Compound, Space group, System, experiment, Method, Result
hexagonal Ba3PbNb2O9, "P6_3/mmc, #194", "biaxial ε∥ = +1%, (0001) plane", -, DFT-PBEsol, length of lattice vector a 6.025 Å; cell length c 15.97 Å; theoretical density 6.278 g cm⁻³; average nearest-neighbor distance 2.156 Å; shortest bond length from O to its first coordination sphere 1.879 Å; maximum distance from O to its first-shell neighbors 2.154 Å
hexagonal Sr5Bi3, "P6_3/mcm, #193", uniaxial strain ∥ [1-100]: +2.25%, "unstrained Sr5Bi3 (Mn5Si3 type, P63/mcm): a = 9.63, c = 7.63 Å (X-ray diffraction), density 5.77 g/cm³ (X-ray diffraction)", DFT-PBEsol, length of lattice vector a 9.794 Å; cell length c 7.363 Å; theoretical density 5.861 g cm⁻³; average nearest-neighbor distance 3.362 Å; shortest bond length from Bi to its first coordination sphere 3.307 Å; maximum distance from Bi to its first-shell neighbors 4.267 Å
hexagonal nickel(II) selenide, "P6_3/mmc, #194", "biaxial ε∥ = -1%, (11-20) plane", "unstrained NiSe (hexagonal, P63/mmc): density 7.2 g/cm³ (298 K); unstrained NiSe (β, NiAs type, P63/mmc): a = 3.66, c = 5.33 Å", DFT (LDA), length of lattice vector a 3.605 Å; cell length c 4.990 Å; theoretical density 8.050 g cm⁻³; average nearest-neighbor distance 2.420 Å; shortest bond length from Ni to its first coordination sphere 2.420 Å; maximum distance from Ni to its first-shell neighbors 2.495 Å
Nb3V2N5, I4/mmm, -, -, DFT-PBEsol, length of lattice vector a 3.027 Å; cell length c 21.36 Å; theoretical density 7.644 g cm⁻³; average nearest-neighbor distance 2.102 Å; shortest bond length from Nb to its first coordination sphere 2.137 Å; maximum distance from Nb to its first-shell neighbors 2.253 Å